## Y4PtSe2S (P2/m)
DFT (r2SCAN) results
states at the Fermi level: 0.50 per eV per atom

## Na$_3$GaB$_4$O$_9$ (P2$_1$/m)
DFT (r2SCAN) results
bulk modulus: 63 GPa

## HfNb$_2$In (P4/mmm)
DFT (r2SCAN) results
volume: 19.6 Å³ per atom

## Y$_4$C$_2$F (Imma)
DFT (r2SCAN) results
mean interband ε2 from 800 to 2500 nm: 8.3